crystal; system; functional; remark; bond length S-S (at the defect) [Å]
cubic ZnS; S_Zn center, C1 geometry, q = -1; RPBE at r2SCAN's lattice; may depend on the cell's size and k-points; 2.119